DFT results

Task: estimate the LAK on r2SCAN geometries result for an O atom (bonded to 4 Zn; 3.07 Å from the defect) at two interstitial H from a split H2 (charge 0; as one H on metal and a hydroxyl; the metals nearest to either H are Zn at 1.6 Å, Zn at 1.7 Å, Zn at 2.5 Å, Zn at 2.5 Å and In at 2.7 Å) in amorphous In-Zn-O with In:Zn = 1:3 (remark: such values missed their lab check; a learned potential made the glass; includes a lasting rearrangement of the glass).
Answer: nuclear quadrupole coupling constant C_Q of ¹⁷O -1.40 MHz

Q: What does r²SCAN give for an O atom (bonded to 2 Ga and 1 Zn; 3.82 Å from the defect) at interstitial H (charge -1; as H on metal; nearest metals Ga at 1.5 Å, Zn at 2.1 Å, Ga at 2.5 Å, Ga at 2.8 Å and Ga at 2.9 Å) in amorphous Ga-Zn-O with Ga:Zn = 5:1 (remark: such values missed their lab check; a learned potential made the glass; usually not the lowest form at this charge)?
A: The nuclear quadrupole coupling constant C_Q of ¹⁷O is 6.30 MHz and the ηQ is 0.50.

Q: What does r²SCAN give for an O atom (bonded to 2 In and 1 Zn at 1.97 to 2.13 Å) in amorphous In-Ga-Zn-O (In:Ga:Zn = 2:1:3) (quenched, defect-free, sample ID 6) (remark: such values missed their lab check; a learned potential made the glass)?
A: The nuclear quadrupole coupling constant C_Q of ¹⁷O is 5.70 MHz and the ηQ is 0.28.

Q: What does r²SCAN give for an O atom (bonded to 2 In and 1 Ga; 2.85 Å from the defect) at an O vacancy with one H 3.2 Å away (charge -1; as H on metal; the missing O was bonded to 2 In, 1 Ga and 1 Zn; the metals nearest to the vacant site are Ga at 1.5 Å, In at 1.9 Å, In at 2.1 Å, Ga at 3.7 Å and In at 3.8 Å) in amorphous In-Ga-Zn-O (In:Ga:Zn = 4:1:1) (remark: such values missed their lab check; a learned potential made the glass; it may ionize in a larger cell; metals trap two of the electrons, and in HSE06 such forms are almost never as stable as charge +1; includes a lasting rearrangement of the glass)?
A: The nuclear quadrupole coupling constant C_Q of ¹⁷O is 3.77 MHz and the ηQ is 0.75.

Q: What does LAK on r2SCAN geometries give for an O atom (bonded to 3 In; to 4 In without the defect; 2.47 Å from the defect) at an O vacancy holding two H (charge +2; as one H on metal and a hydroxyl; the missing O was bonded to 4 In; nearest metals In at 2.1 Å, In at 2.3 Å, In at 2.3 Å, In at 2.7 Å and Zn at 3.7 Å) in amorphous In-Zn-O with In:Zn = 2:1 (remark: such values missed their lab check; a learned potential made the glass)?
A: The nuclear quadrupole coupling constant C_Q of ¹⁷O is 4.68 MHz.

Q: What does HSE06 on r2SCAN geometries give for an O atom (bonded to 1 In, 1 Ga and 1 Zn; to 2 In and 1 Ga without the defect; 2.22 Å from the defect) at an O vacancy with one H 4.6 Å away (charge +1; as H on metal; the missing O was bonded to 1 In and 3 Zn; the metals nearest to the vacant site are Zn at 1.9 Å, Zn at 2.3 Å, In at 2.6 Å, Zn at 2.9 Å and Ga at 3.2 Å) in melt-quenched amorphous InGaZnO4 (quench rate 270 K/ps) (remark: such values missed their lab check; a learned potential made the glass; includes a lasting rearrangement of the glass)?
A: The nuclear quadrupole coupling constant C_Q of ¹⁷O is 4.06 MHz.

Task: estimate the HSE06 on r2SCAN geometries result for an O atom (bonded to 4 In at 2.09 to 2.39 Å) (the higher in coupling of 2 such) in amorphous In-Zn-O with In:Zn = 5:1 (quenched, defect-free, sample ID 3) (remark: such values missed their lab check; a learned potential made the glass).
Answer: nuclear quadrupole coupling constant C_Q of ¹⁷O 2.63 MHz

Task: estimate the LAK on r2SCAN geometries result for an O atom (bonded to 1 In, 1 Ga and 2 Zn; 2.70 Å from the defect) at an O vacancy (charge +2; the missing O was bonded to 2 In, 1 Ga and 1 Zn; nearest metals In at 2.0 Å, Zn at 2.0 Å, In at 2.4 Å, Ga at 2.6 Å and Ga at 3.6 Å) in amorphous In-Ga-Zn-O (In:Ga:Zn = 2:3:1) (remark: such values missed their lab check; a learned potential made the glass).
Answer: nuclear quadrupole coupling constant C_Q of ¹⁷O 3.95 MHz

Q: What does r²SCAN give for an O atom (bonded to 3 Ga; 3.39 Å from the defect) at interstitial H (charge +1; as a hydroxyl; nearest metals Ga at 2.4 Å, Ga at 2.5 Å, Ga at 2.6 Å, Ga at 2.8 Å and Ga at 3.1 Å) in amorphous In-Ga oxide (In:Ga = 1:5) (remark: such values missed their lab check; a learned potential made the glass; includes a lasting rearrangement of the glass)?
A: The nuclear quadrupole coupling constant C_Q of ¹⁷O is 4.78 MHz and the ηQ is 0.09.

Task: estimate the r²SCAN result for an O atom (bonded to 4 Zn at 1.92 to 2.00 Å) in amorphous In-Zn-O with In:Zn = 1:5 (quenched, defect-free, sample ID 5) (remark: such values missed their lab check; a learned potential made the glass).
Answer: nuclear quadrupole coupling constant C_Q of ¹⁷O -1.57 MHz and ηQ 0.77

Task: estimate the r²SCAN result for an O atom (bonded to 2 In and 1 Ga; 3.39 Å from the defect) at interstitial H (charge -1; as H on metal; nearest metals In at 1.8 Å, In at 2.0 Å, Ga at 3.1 Å, Ga at 3.5 Å and Ga at 3.7 Å) in amorphous In-Ga oxide (In:Ga = 1:1) (remark: such values missed their lab check; a learned potential made the glass; usually not the lowest form at this charge).
Answer: nuclear quadrupole coupling constant C_Q of ¹⁷O 5.46 MHz and ηQ 0.33

Q: What does HSE06 on r2SCAN geometries give for an O atom (bonded to 2 Ga and 1 Zn; 3.73 Å from the defect) at an O vacancy holding one H (charge -1; as H on metal; the missing O was bonded to 1 Ga and 3 Zn; nearest metals Ga at 1.7 Å, Zn at 1.9 Å, Zn at 2.1 Å, Zn at 2.3 Å and Ga at 3.5 Å) in amorphous Ga-Zn-O with Ga:Zn = 1:2 (remark: such values missed their lab check; a learned potential made the glass; metals trap two of the electrons, and in HSE06 such forms are almost never as stable as charge +1)?
A: The nuclear quadrupole coupling constant C_Q of ¹⁷O is 6.15 MHz.

Q: What does r²SCAN give for an O atom (bonded to 1 In and 3 Zn; 2.55 Å from the defect) at an O vacancy with one H 2.3 Å away (charge -1; as H on metal; the missing O was bonded to 1 In and 3 Zn; the metals nearest to the vacant site are In at 1.9 Å, Zn at 2.0 Å, Zn at 2.2 Å, Zn at 2.2 Å and In at 3.0 Å) in amorphous In-Zn-O with In:Zn = 1:1 (remark: such values missed their lab check; a learned potential made the glass; it may ionize in a larger cell; metals trap two of the electrons, and in HSE06 such forms are almost never as stable as charge +1)?
A: The nuclear quadrupole coupling constant C_Q of ¹⁷O is 3.09 MHz and the ηQ is 0.77.

Q: What does HSE06 on r2SCAN geometries give for an O atom (bonded to 2 In and 1 Ga; to 2 In and 2 Ga without the defect; 3.37 Å from the defect) at interstitial H (charge -1; as a hydroxyl; nearest metals Ga at 2.4 Å, In at 2.8 Å, In at 3.0 Å, In at 3.2 Å and Ga at 3.2 Å) in amorphous In-Ga-Zn-O (In:Ga:Zn = 3:2:1) (remark: such values missed their lab check; a learned potential made the glass; it may ionize in a larger cell; metals trap two of the electrons, and in HSE06 such forms are almost never as stable as charge +1; includes a lasting rearrangement of the glass)?
A: The nuclear quadrupole coupling constant C_Q of ¹⁷O is -5.09 MHz.

Task: estimate the r²SCAN result for an O atom (bonded to 2 In, 1 Ga and 1 Zn; 3.32 Å from the defect) at an O vacancy holding one H (charge -1; as H on metal; the missing O was bonded to 1 In, 1 Ga and 1 Zn; nearest metals Zn at 1.5 Å, Ga at 1.8 Å, In at 2.0 Å, Ga at 2.7 Å and Zn at 3.5 Å) in amorphous In-Ga-Zn-O (In:Ga:Zn = 2:1:1) (remark: such values missed their lab check; a learned potential made the glass; the structure isn't a minimum in HSE06; it may ionize in a larger cell; metals trap two of the electrons, and in HSE06 such forms are almost never as stable as charge +1).
Answer: nuclear quadrupole coupling constant C_Q of ¹⁷O 2.78 MHz and ηQ 0.68

Q: What does HSE06 on r2SCAN geometries give for an O atom (bonded to 4 Zn at 1.94 to 2.16 Å) in amorphous Ga-Zn-O with Ga:Zn = 1:5 (quenched, defect-free, sample ID 3) (remark: such values missed their lab check; a learned potential made the glass)?
A: The nuclear quadrupole coupling constant C_Q of ¹⁷O is 2.15 MHz.